Computed values

compound  symmetry  theory  remark  energy of mixing from Na2InAlSe4 and Na2InAlS4 in the I-4 structure [meV/atom]
AlInNa<sub>2</sub>SeS<sub>3</sub>  P1, triclinic  HSE06  doubtful: it includes the strain energy of another functional's geometry  1.496